Calculated properties

At the r2SCAN+D3(BJ) level, ScSb3Se4Te2 (Cm) shows an electron effective mass m* of 0.30 m₀. According to HSE06, NiO (R-3m) (+1.5% axial strain in the [1-100] direction) (remark: doubtful) has an electron effective mass m* of 0.98 m₀. At the PBEsol level, LaInZnTe3 (Cmcm) shows an electron effective mass m* of 0.51 m₀. At the PBEsol+D3 level, CaAg2SnSe4 (I-42m) shows an electron effective mass m* of 0.12 m₀. At the r2SCAN level, InGaS2Se (Cm) shows an electron effective mass m* of 0.20 m₀. At the GLLB-SC level, Cd3Pb2Se3TeS (Cm) shows an electron effective mass m* of 0.43 m₀. At the r2SCAN+D3(BJ) level, fcc Ar (at p = 2 GPa) shows an electron effective mass m* of 0.50 m₀. As measured, Ar (solid, Fm-3m) at ambient pressure has an electron mass of 0.45 m_e (from Wannier series of methyl iodide impurity, impurity absorption spectra). At the SCAN level, K2PdH3Cl (Amm2) (remark: doubtful) shows an electron effective mass m* of 0.77 m₀. According to vdW-DF2, Sb2STe2 (R-3m) (remark: doubtful: the gap is so narrow that the bands may be inverted) has an electron effective mass m* of 0.08 m₀. According to PBEsol+D3(BJ), C26H26I2N2S3 (P-1) has an electron effective mass m* of 1.74 m₀. At the HSE06 level, Pb3ZnSTe3 (R3m) (in the unit cell of Cd3ZnSTe3) (remark: doubtful: a control may not isolate what it is meant to, or may not be quite as described) shows an electron effective mass m* of 0.40 m₀. At the mBJ level, AgHF2 (P6_3/mmc) shows an electron effective mass m* of 0.75 m₀. According to r2SCAN+D3(BJ), C12H10Cl2HgN2O4 (P-1) (at p = 1.5 GPa) (remark: doubtful) has an electron effective mass m* of 3.61 m₀. According to PBEsol, Li2SnO3 (Cmc2_1) has an electron effective mass m* of 0.44 m₀. At the PBEsol level, Ga2Al5P7 (R3m) shows an electron effective mass m* of 0.34 m₀. At the r2SCAN level, BaNb2O6 (Pmma) ((010)-plane biaxial strain: +1.6%) (remark: doubtful: the result may have an error that comes from the set-up or the analysis) shows an electron effective mass m* of 0.65 m₀. According to TPSS, Ge3SnHf2O9 (P4/mmm) (at p = 1.5 GPa) (remark: doubtful) has an electron effective mass m* of 0.28 m₀. According to r2SCAN, Ba3Sc2Bi4 (C2/m) (+1.5% biaxial strain in (100), no Poisson relaxation) has an electron effective mass m* of 1.13 m₀. According to PBEsol, C24H56BiI9N4 (P-1) (-1.5% uniaxial strain along [010]) (remark: doubtful) has an electron effective mass m* of 4.38 m₀. According to PBEsol, ScY6GaN8 (P3m1) (in the unit cell of ScIn6GaN8) has an electron effective mass m* of 0.36 m₀. At the LDA level, HfTiPtS6 (Cm) (remark: doubtful) shows an electron effective mass m* of 0.64 m₀. According to PBEsol, Ag2TaPO6 (C2/m) has an electron effective mass m* of 0.56 m₀. According to rVV10, CrTeBr (C2/m) has an electron effective mass m* of 0.56 m₀. At the r2SCAN+D4+SOC level, C10H11NTe (P-1) (at p = 2 GPa) shows an electron effective mass m* of 1.76 m₀.